1. reaction Rh(hfac)(CO)2* + O* → Rh(hfac)(CO)* + CO2* on Rh(211) precovered with 5.6 O per nm², 1.78 nm² cell, hfac: hexafluoroacetylacetonate: harmonic transition-state theory on RPBE//rev-vdW-DF2 (remark: the layer rearranges into a higher form than its reference, and a lower one may exist; the barrier may be too high, as the path starts above the reactants' lowest state; the barrier may be too low, as DFT didn't follow the whole path; may be too fast, as any rise to the separated fragments isn't counted) log₁₀(k_1/s⁻¹), forward step, per site with θ = 1 for each adsorbed reactant, T = 200 °C -11.3, log₁₀(k_1/s⁻¹), forward step, per site with θ = 1 for each adsorbed reactant, T = 300 °C -7.0, log₁₀(k_1/s⁻¹), forward step, per site with θ = 1 for each adsorbed reactant, T = 400 °C -4.1